First-principles data

Within r²SCAN, Y$_{4}$N$_{2}$S$_{2}$Se (0 1 0) (C2/m, #12) (d$_{slab}$ = 7.6 Å) is found to have an ionization potential of 4.59 eV.